Calculated properties

GW (G0W0 from PBE) predicts that 2H-AuAlO2 in P63/mmc has a theoretical band gap E$_g$ of 1.7 eV.

SevenNet-0 (machine-learned potential) predicts that AuAlS2 in P63/mmc has a heat of formation of -0.7 eV/atom.